Computed values

A Zn atom (neighbours O at 1.92, 1.99, 2.01 and 2.25 Å; nearest metal Zn at 3.04 Å; 3.04 Å from the defect) at an O vacancy (charge +2; the missing O was bonded to 1 In, 1 Ga and 2 Zn; nearest metals Zn at 1.8 Å, Zn at 1.8 Å, Ga at 2.7 Å, In at 3.0 Å and Zn at 3.0 Å) in a-InGaZnO$_{4}$ cooled at a rate of 3 × 10¹² K/s was studied in HSE06 on r²SCAN geometries (remark: such values missed their lab check; a learned potential made the glass; includes a lasting rearrangement of the glass), where its quadrupole coupling C_Q of ⁶⁷Zn equals 30.9 MHz and its field-gradient asymmetry η equals 0.79.
Tetrakis(dimethylamido)hafnium adsorbed on a full inhibitor layer of butyltrihydroxysilane (bound by Si(nBu)(OH)3 + H* → SiC4H11O2* + H2O; 2.8 per nm²) on amorphous SiO2 with 4.1 OH per nm² (1.45 nm² cell) was studied in HSE06-D3(BJ)//r²SCAN+rVV10 (remark: not checked against measurements; one patch of a glass that a learned potential made; the slab has a lower form), where its molecular adsorption energy (negative if bound) equals -1.29 eV.